Calculated properties

AlGd3C (Pm-3m, no. 221), +1% biaxial strain in the (001) plane by DFT (PBE) -> DOS near E_F (about ±0.2 eV) 0.468 states/eV per atom, spin polarization near the Fermi level -16.58 %, maximum spin magnetic moment on a single atom 6.822 Bohr magnetons, strain energy per atom 2.161 meV/atom, ⟨σ_∥⟩ (tension positive) 1.538 GPa
InScN2 (Cm, no. 8), -3.6% uniaxial strain along [100] by DFT (PBEsol) -> a 13.59 angstrom, b 3.271 angstrom, length of lattice vector c 6.509 angstrom, crystal density 6.633 g cm⁻³, average nearest-neighbor distance ⟨d_NN⟩ 2.183 angstrom, shortest center-to-vertex distance in the In coordination polyhedron 2.195 angstrom